Tersoff (force field) predicts that Si5Ge3 in Cm has a mixing enthalpy (reference states: Si and Ge, both in space group C2/m) of -3.03 meV per atom.